DFT results

Q: What does PET-OMat-S (machine-learned potential) give for lithium yttrium telluride (LiYTe2) in P-3m1, #164?
A: The cell volume per atom is 28.8 Å³/atom.

Task: estimate the r²SCAN+D3(BJ)-ATM result for InSiTe2S in C2, #5.
Answer: cell volume per atom 28.6 Å³/atom

Q: What does PET-OMat-S+D3(BJ) (machine-learned potential) give for magnesium cadmium mercury telluride (MgCd2HgTe4) in Amm2, #38?
A: The cell volume per atom is 34.4 Å³/atom.

Task: estimate the r²SCAN+SOC result for Ti3WAl2 intermetallic in P4/mmm, #123.
Answer: cell volume per atom 16.1 Å³/atom